{"formula": "ZnCd4S3Te2", "sg": "P1", "xc": "DFT (PBEsol)", "longitudinal speed of sound in a polycrystal [km/s]": 3.815, "transverse speed of sound in a polycrystal [km/s]": 1.833, "elastic Debye temperature [K]": 205.1}
{"formula": "ZrSi2", "sg": "Cmcm", "case": "-3% biaxial strain in the (001) plane", "xc": "hybrid DFT (HSE06)", "remark": "without LO-TO splitting", "highest zone-center phonon [cm-1]": 459}
{"formula": "ordered Hf0.5Ti0.5GeO4", "sg": "No. 82", "xc": "DFT (r2SCAN)", "lowest optical phonon at the zone centre (negative if imaginary) [cm⁻¹]": 150.7, "mean electronic relative permittivity": 5.166, "long-wavelength refractive index (mean over directions)": 2.273, "birefringence (extraordinary less ordinary index)": -0.092}
{"formula": "ordered BeZn0.5Cd0.5S2", "sg": "No. 6", "case": "fixed Be2ZnCdSe4 cell", "xc": "DFT-LDA", "calculated smallest direct gap [eV]": 1.756}
{"formula": "YAgO2", "sg": "P63/mmc", "case": "at 8 GPa", "xc": "DFT (PBEsol)", "mean electronic relative permittivity": 5.318, "long-wavelength refractive index (mean over directions)": 2.306, "birefringence (extraordinary less ordinary index)": -0.110, "lowest optical phonon at the zone centre (negative if imaginary) [cm⁻¹]": 13.62}
{"formula": "BeAg2SnTe4", "sg": "No. 121", "xc": "PET-OMAD-S (machine-learned potential)", "remark": "without LO-TO splitting", "highest zone-center phonon [cm-1]": 456}
{"formula": "LaPdGe2Sn", "sg": "No. 107", "xc": "DFT (PBEsol)", "lowest optical phonon at the zone centre (negative if imaginary) [cm⁻¹]": 62.56}
{"formula": "MgHf3N4", "sg": "No. 221", "case": "strained +3.6% in shear between [001] and [110]", "xc": "PET-OMAD-S (machine-learned potential)", "remark": "without LO-TO splitting", "highest zone-center phonon [cm-1]": 552}
{"formula": "LiZnBiF6", "sg": "No. 143", "xc": "SevenNet-0 (machine-learned potential)", "volume [Å³/atom]": 12.2}
{"formula": "PtPb2", "sg": "Fm-3m", "xc": "DFT-LDA", "bulk modulus [GPa]": 91}
{"formula": "K2CdSnS4", "sg": "No. 5", "xc": "hybrid DFT (HSE06)", "formation energy [eV/atom]": -0.96}
{"formula": "CsRb2TaTe4", "sg": "No. 121", "xc": "DFT (PBEsol)", "lowest optical phonon at the zone centre (negative if imaginary) [cm⁻¹]": 33.66, "mean electronic relative permittivity": 5.065, "long-wavelength refractive index (mean over directions)": 2.251}
{"formula": "Fe5Sn", "sg": "No. 65", "case": "fixed Fe5Ge cell", "xc": "hybrid DFT (HSE06)", "magnetic moment [μB/atom]": 2.34}
{"formula": "ordered Sn0.5Si0.5O2", "sg": "No. 173", "xc": "DFT (r2SCAN)", "hole mass (harmonic mean over directions) [m_e]": 3.035, "highest zone-centre vibration of the computed cell [cm⁻¹]": 1154}
{"formula": "CaCuAl", "sg": "No. 129", "case": "fixed CaPtAl cell", "xc": "AM05", "density of states within about 0.2 eV of the Fermi level [states/eV per atom]": 0.510}
{"formula": "ordered LiSn0.5Ge0.5Br3", "sg": "No. 146", "xc": "hybrid DFT (HSE06)", "calculated band gap [eV]": 3.19}
{"formula": "wurtzite CdSe", "sg": "P63mc", "case": "at 8 GPa", "xc": "DFT (r2SCAN)", "change in volume [%]": -11.11}
{"formula": "MoSi2-type Au2Al", "case": "(001) biaxial strain, ε = -0.5%", "xc": "DFT (r2SCAN)", "density of states within about 0.2 eV of the Fermi level [states/eV per atom]": 0.221, "mean Fermi velocity [10⁵ m/s]": 12.33, "energy relative to the unstrained cell [meV/atom]": 0.383, "mean in-plane stress, positive in tension [GPa]": -0.777}
{"formula": "hexagonal-diamond germanium", "sg": "No. 194", "case": "+1% uniaxial deformation along [1-100]", "xc": "DFT (r2SCAN)", "lowest optical phonon at the zone centre (negative if imaginary) [cm⁻¹]": 57.96}
{"formula": "LiTiPdGa", "sg": "F-43m", "xc": "DFT (r2SCAN)", "density [g/cm³]": 6.772, "mean distance to the nearest neighbour [Å]": 2.640, "lattice constant a [Å]": 6.096, "mean distance from the Ga site to its 8 nearest neighbours [Å]": 2.640}
{"formula": "CaHfSb2", "sg": "R3m", "xc": "AM05", "density of states within about 0.2 eV of the Fermi level [states/eV per atom]": 0.273, "mean Fermi velocity [10⁵ m/s]": 6.032, "shear modulus (Hill average) [GPa]": 27.12, "Young's modulus (Hill average) [GPa]": 70.76, "elastic constant C11 [GPa]": 86.28, "elastic constant C12 [GPa]": 39.78}
{"formula": "NbNiCu2", "sg": "Pmmn", "xc": "optB86b-vdW", "formation energy [eV/atom]": -0.04}
{"formula": "AuLiCuPSe4", "sg": "I-4", "xc": "DFT (r2SCAN)", "formation energy [eV/atom]": -0.35}
{"formula": "CdPbS2", "sg": "No. 123", "xc": "MS-PBEl", "density of states within about 0.2 eV of the Fermi level [states/eV per atom]": 0.115}